When the (100) surface of TaCo3 [I4/mmm] (7.2 Å film) is calculated with DFT (PBEsol), the work function is 4.69 eV.
We ran BEEF-vdW on a (001) film of Mn3Co2 (about 9 Å thick ({11-21} on the underlying hexagonal axes)) (remark: doubtful) and found that its work function is 4.55 eV.
When MoV (110) [Fd3̄m] (t_film = 17.2 Å) is calculated with HSE12s, the work function is 4.75 eV.
We ran HSE06 hybrid DFT on a sheet of Ge₂SbSe₃ [P2₁/m] (2 layers thick) and found that its work function is 5.20 eV.
We ran SCAN+rVV10 on PtHf₆Se₂ (101̄0) [P6̄2m] (t_film = 19.2 Å) and found that its work function is 3.89 eV.
We ran DFT (PBEsol) on Mo₄W₃Nb₄ (110) [C2/m] (t_film = 13.3 Å) and found that its work function is 4.34 eV.
When ZrHf₂Sc₃N₆ (010) [C2/m] (t_film = 4.8 Å) is calculated with TM, the work function is 3.11 eV.
When Mo₃V (110) [Fm3̄m] (t_film = 8.7 Å) is calculated with r2SCAN meta-GGA, the work function is 4.64 eV.
We ran r2SCAN meta-GGA on Sn₃GaSc₂ (001) [I4₁/amd] (t_film = 15.1 Å) and found that its work function is 4.10 eV.
When Ni₃CaSb₂ (100) [C2/m] (t_film = 14.2 Å) is calculated with DFT-LDA, the work function is 4.16 eV.
We ran HISS on the (110) surface of YbHg [Pm-3m] (15.6 Å film) and found that its work function is 3.28 eV.
We ran r2SCAN meta-GGA on a (110) film of Rh₄Cr (t_film ≈ 13 Å, surface ∥ parent {210}_cubic, outermost Rh → Ir) (remark: doubtful) and found that its work function is 4.87 eV.
We ran vdW-DF3-opt1 on the (100) surface of Ag2Zn2Sn [P4/mbm] (3.9 Å film) (remark: doubtful) and found that its work function is 4.24 eV.
When Ga₂Sr₅ (100) [C2/c] (t_film = 9.0 Å) is calculated with optB88-vdW (remark: doubtful), the work function is 2.47 eV.
We ran HSE06 hybrid DFT on MoHfGe (100) [Pnma] (t_film = 10.4 Å) and found that its work function is 3.13 eV.
When a sheet of CrTa₂S₆ [C2/m] (2 layers thick) is calculated with r2SCAN+D3(BJ), the work function is 5.34 eV.
When AlPt₄Sc₂Ge (010) [Amm2] (t_film = 8.8 Å) is calculated with optB88-vdW, the work function is 3.91 eV.
We ran r2SCAN+SOC on the (11-20) surface of ScAuIn [P-6m2] (9.3 Å film) and found that its work function is 4.44 eV.
When Ga₂Mn₂Ge (101̄0) [P3̄m1] (t_film = 3.5 Å) is calculated with r2SCAN meta-GGA, the work function is 4.14 eV.
We ran v2-sregTM on the (0001) surface of Nb3C2 [R-3c] (15.0 Å film) and found that its work function is 4.78 eV.
When a (001) film of Al₂GaCa (~11 Å thick, indexed on the ordered crystal's axes) is calculated with DFT (PBEsol), the work function is 3.82 eV.
We ran HSE06 hybrid DFT on the (11-20) surface of RhPt3 [R-3m] (5.5 Å film) and found that its work function is 5.38 eV.
When Ni₄Ta₃ (100) [I4/mmm] (t_film = 7.8 Å) is calculated with HSE06 hybrid DFT, the work function is 4.00 eV.
When MoBaF₆ (112̄0) [R3̄m] (t_film = 11.2 Å) is calculated with BEEF-vdW (remark: doubtful), the work function is 5.44 eV.